r2SCAN meta-GGA predicts that Rh-site Nb at the [1-10] symmetric tilt Σ3 (111) grain boundary in CsCl-type RhAl (most open Rh substitutional site, solute coverage 1/0.61 nm⁻²) (remark: not checked against measurements) has an E_seg relative to a substitutional site in bulk RhAl (negative if bound) of -1.62 eV.